Computed values

RuCuAl4 in P3m1; MS-B86bl; mean density of states in a window of roughly ±0.2 eV centred on EF: 0.543 states/eV per atom
GeSi7 in Pmm2, no. 25, uniaxial strain ε = +1% along [001]; DFT-LDA; computed band-gap energy: 0.38 eV
MgTi4SnC2 in P-6m2; r2SCAN+rVV10; E_form: -0.72 eV per atom
hafnium monoboride (HfB) in Cmcm, no. 63; r²SCAN; mean density of states in a window of roughly ±0.2 eV centred on EF: 0.423 states/eV per atom; mean Fermi speed: 5.100 10⁵ m/s; modulus of rigidity (Hill average): 177.6 GPa; polycrystalline Young's modulus (Hill): 414.2 GPa; VRH Poisson's ratio: 0.166; longitudinal wave velocity of the polycrystalline aggregate: 6.026 km/s
MgY3C in Pm-3m, +3% uniaxial strain along [110], other dimensions held; SevenNet-0 (machine-learned potential) (remark: without LO-TO splitting); highest optical phonon frequency at Γ: 326 cm⁻¹
germanium disulphide (GeS2) in I-42d, no. 122, ε_biax = +2.4% in the (110) plane; HSE; computed band-gap energy: 3.80 eV; vs experiment: unstrained GeS2 (phase not stated): band gap = 3.4 eV
sodium hydroselenide (NaHSe) in P2_1/m, no. 11; GGA-PBEsol; bulk modulus: 20 GPa
CsScTe2 in R-3m, no. 166; GGA-PBEsol (remark: without LO-TO splitting); highest optical phonon frequency at Γ: 233 cm⁻¹
ScZrSnN in P-3m1, no. 164; r²SCAN; phonon-limited basal-plane resistivity at 300 K: 16.70 micro-ohm cm; phonon contribution to the c-axis resistivity at 300 K: 53.39 micro-ohm cm; electron-phonon coupling constant λ: 0.330; electronic MFP λe (T = 300 K): 8.179 nm
LaScNi2Ga2 in P-3m1; SOGGA; E_form: -0.61 eV per atom
MgZn2O3 in I-4m2, no. 119; r²SCAN; average lattice thermal conductivity at 300 K: 32.79 W/(m·K); lattice thermal conductivity κ⊥ (normal to c) at 300 K: 36.71 W/(m·K); average lattice thermal conductivity of the isotopically pure crystal at 300 K: 35.44 W/(m·K)
V2Ir3 in Immm, no. 71, under an applied pressure of 12 GPa; PET-OMAD-S (machine-learned potential); cell volume per atom: 13.1 Å3/atom
ScIn2AlN4 in R-3m, no. 166; GGA-PBEsol; computed band-gap energy: 1.69 eV
YCrF6 in Fm-3m, no. 225; r²SCAN (remark: doubtful); mh* (harmonic average over directions): 7.551 m_0
Mo3HfCN3 in P4mm, no. 99; r2SCAN+SOC; computed band-gap energy: 0.00 eV
Al2NP in Pmn2_1, no. 31, ε_biax = -1.5% in the (001) plane; r²SCAN; maximum first-shell bond length around aluminum: 2.001 angstrom; strain along the (001) plane normal: 0.795 %